1. CrTiCN (space group R3m), at 7.5 GPa: OFR2 DOS within ~0.2 eV of EF 0.496 states/eV per atom, average Fermi velocity 3.451 10⁵ m/s, spin polarisation near the Fermi level 42.26 %, maximum spin magnetic moment on a single atom 2.222 μB
2. cubic GaP (space group Fm-3m), same cell size and shape as InP: SG4 DOS within ~0.2 eV of EF 0.657 states/eV per atom, average Fermi velocity 7.513 10⁵ m/s